{"compound": "3C-SiC", "space_group": "F-43m", "system": "Zn on C's site, charge +4, Zn relaxed off the site, like an interstitial beside a vacancy, no free-carrier scattering, 1e20 defects/cm³", "method": "r²SCAN + T-matrix and Boltzmann transport", "remark": "this method missed its lab check on dopants that give free carriers; the defect's scattering is probably a little low; may not be converged in the phonon mesh", "lattice thermal conductivity at room temperature with defect scattering from force-constant changes only [W/(m·K)]": 212}